{"compound": "amorphous SiO2 with 4.1 OH/nm²", "system": "reaction O-H* + SiH(NMe2)3 → O-SiH(NMe2)2* + HNMe2 (SiH(NMe2)3 = tris(dimethylamino)silane) at a full inhibitor layer of (dimethylamino)trimethylsilane (bound by SiMe3(NMe2) + H* → SiC3H9* + C2H7N; 2.8 per nm²), 1.45 nm² periodic slab, gas held at 10 Pa", "method": "transition-state theory on r2SCAN+rVV10", "remark": "not checked against measurements; a higher saddle may lie on the way; an unconfirmed saddle; one patch of a glass that a learned potential made; the by-product is still bonded; the slab has a lower form; with estimated vibrations", "log10(r_net / s⁻¹) per site at 150 °C, competing reactions neglected": -23.2, "log10(r_net / s⁻¹) per site at 250 °C, competing reactions neglected": -19.5, "log10(r_net / s⁻¹) per site at 350 °C, competing reactions neglected": -16.9}
{"compound": "ionizing electron–GaH2(NH2) collision producing GaH2 + NH2⁺ + 2e in the gas phase", "method": "B2GP-PLYP-D3(BJ)//ωB97X-D3(BJ)", "remark": "not checked against measurements", "thermodynamic energy threshold E_thr at 0 K [eV]": 15.08}
{"compound": "adsorbed HF on fluorinated monoclinic-phase HfO2(001) with a bridging F density of 7.6 nm⁻²", "system": "coverage 0.95 per nm², reacted: split into F (on Hf) and H (on O), 1 F-H bond opened", "method": "HSE06-D3//r2SCAN+rVV10", "remark": "not checked against measurements; one of several forms of this termination; the surface is metastable, as it has a lower form", "energy of reactive adsorption from the gas phase, negative for exothermic adsorption [eV]": -1.54}
{"compound": "YAG (YAG)", "system": "point defect S_O", "method": "hybrid DFT (HSE06)", "remark": "an unsure finite-size correction; the host's gap may be too narrow", "(4+/6+) transition level above the valence band [eV]": 1.16, "(4+/6+) transition level below the conduction band [eV]": 5.13}
{"compound": "clean TiN(100)", "system": "reaction Mo(MeCp)(CO)2(NO) → Mo(MeCp)(CO)(NO)* + CO* (Mo(MeCp)(CO)2(NO) = dicarbonyl(methylcyclopentadienyl)(nitrosyl)molybdenum), cell footprint 1.16 nm²", "method": "RPBE//r2SCAN+rVV10", "remark": "not checked against measurements", "reaction energy to the adsorbed products, relative to the separated reactants [eV]": 0.41}
{"compound": "cubic indium arsenide", "space_group": "F-43m", "system": "point defect Cu_i, defects of charge +1 at 1 × 10²⁰ cm⁻³, no scattering by free electrons or holes", "method": "HSE06 (partly with r2SCAN force constants) + T-matrix and Boltzmann transport", "remark": "the same calculation in r2SCAN missed its lab check on dopants that give free carriers; the defect's scattering is probably a little low; rough, as an atom is too loosely held to be harmonic", "lattice thermal conductivity reduction at 300 K [%]": 38, "added lattice thermal resistivity Δ(1/κL) at 300 K [m K/kW]": 23}
{"compound": "a regular Si-Si bond near the interface of SiO2 on Si0.75Ge0.25(001) strained to Si", "system": "1.6 Å into the Si0.75Ge0.25 from interface 1, at a site bonded to 1 O + 3 Si", "method": "HISS", "remark": "one site in one model; the same calculation in HSE06 missed its lab check", "effective correlation energy U_eff at charge state +1 [eV]": -0.83}
{"compound": "Si(100)-(2×1) surface with one OH and one H per dimer and all OH groups aligned on one side of the row", "system": "reaction MoO2Cl2 → MoOCl2(H)* + O* (in which the surface's Si-Si bond parts, with what it took from the surface in brackets), cell footprint 1.18 nm²", "method": "optB88-vdW//r2SCAN+rVV10", "remark": "not checked against measurements; other bonds change too", "reaction energy to the adsorbed products, relative to the separated reactants [eV]": -1.99}